Computed values

a CuIn₄Pt₂(112̄0) slab (space group R3̄m, rhombohedral) (6.4 Å thick layer) was studied in r2SCAN+SOC, where its density of states within about 0.2 eV of the Fermi energy equals 0.493 states/eV per atom.